Crystal	Space group	System	Functional	Remark	Result	experiment
NaLi$_2$N$_3$C$_3$O$_3$	Cm	-	MACE-MPA-0 (machine-learned potential)	-	bulk modulus K 26 GPa	-
In$_2$Te$_5$	Cmc2$_1$	free-standing 2D crystal, 2L	PBE+D3(BJ)	-	CBM depth below vacuum 4.1 eV	-
CdZnSe$_2$	P3m1	point defect P$_{\mathrm{Se}}$ (next to 3 Cd and 1 Zn), 1/18 substitution	WC	doubtful	total magnetic moment per cell 0.484 Bohr magnetons; maximum local spin moment 0.175 Bohr magnetons	-
η-AuSn4	Ccce	(110) surface, 8.7 Å film	DFT-PBE	-	surface energy per unit area 0.4 J m-2	-
Pb₄SeSTe₂	P4/mmm	-	GFN1-xTB (tight binding)	-	mean atomic volume 28 Å³/atom	-
ZrGeO4	C2/m	(100) surface, 5.6 Å film	DFT-r2SCAN	-	surface energy per unit area 0.7 J m-2	-
(001) S surface	Cmmm	film 7.7 angstroms in thickness	DFT (LDA)	-	electronic density of states near the Fermi level (within about 0.2 eV) 0.468 states/eV per atom	-
GeSi2N4	Imma	O substituting for N (next to 1 Ge and 3 Si), 1 in 16	DFT-r2SCAN	-	a-axis lattice constant 5.605 Å; unit cell dimension b 5.596 Å; c-axis lattice parameter 7.934 Å; average distance from the dopant site to its 4 nearest neighbors 2.019 Å; relative change in volume per atom 1.065 %	-
quartz-type GeO$_2$	-	-	DFT-HSE06	-	calculated minimum direct band gap 4.973 eV	band gap 6.6 eV (hexagonal, quartz type)
TaW$_2$N$_3$	R32	point defect Bi$_{\mathrm{Ta}}$, biaxial ε$_∥$ = +2% on (0001), doping level 1/4	DFT-r2SCAN	doubtful: it includes the strain energy of another functional's geometry	substitution energy 6.4 eV	-
AlSnN2H	P-6m2	neutral H vacancy, 30-atom cell, from the pure elements	DFT-PBEsol	-	ΔE$_f$ 0.5 eV	-
MgCuAs	P4/nmm	-	vdW-DF-cx	-	electronic density of states near the Fermi level (within about 0.4 eV) 0.071 states/eV per atom	-
TaNbC2	P-6m2	(11-20) surface, 7.6 Å film	DFT-PBEsol	-	work function 3.5 eV	-
Pb4S3Se	R-3m	(11-20) surface, 8.4 Å film	HSE03	-	CBM depth below vacuum 3.3 eV	-
InGaS2	P-6m2	neutral Ga vacancy, 32-atom cell, from the pure elements	PET-OMat-S+D3(BJ) (machine-learned potential)	-	ΔE$_f$ 2.9 eV	-
Na$_5$C$_3$N$_6$	Im$\bar{3}$m	point defect O$_{\mathrm{C}}$, 1/6 substitution	optB86b-vdW	doubtful: it includes the strain energy of another functional's geometry	substitution energy 3.1 eV	-
FePtNi6	P4/mmm	-	MACE-MPA-0 (machine-learned potential)	-	E$_f$ -0.1 eV per atom	-
tetradymite-type Sb2SeTe2	R-3m	sheet, 1 layer	RPBE+D3(BJ)	doubtful	harmonic average of the effective mass of holes over crystal directions 0.217 m0	-
Ti$_4$InAlC$_2$	P$\bar{6}$m2	point defect In$_{\mathrm{i}}$[0], 32-atom supercell	DFT-PBE	-	electronic density of states near the Fermi level (within about 0.4 eV) 0.385 states/eV per atom	-
MgZnCdO$_3$	Cm	-	r²SCAN+D3(BJ)	-	E$_f$ -1.9 eV per atom	-
MgCd$_3$ZnTe$_5$	R3m	-	DFT-PBEsol	-	mean atomic volume 33 Å³/atom	-
WMoO$_6$	Amm2	point defect Nb$_{\mathrm{Mo}}$, 1/4 substitution	DFT-PBE	-	substitution energy -0.6 eV	-
Mo$_4$Se$_5$STe$_2$	-	free-standing 2D crystal	LAK	doubtful	CBM depth below vacuum 3.8 eV	-
Janus SnSSe	P3m1	-	PET-OMAD-S+D3(BJ) (machine-learned potential)	-	mean atomic volume 22 Å³/atom	-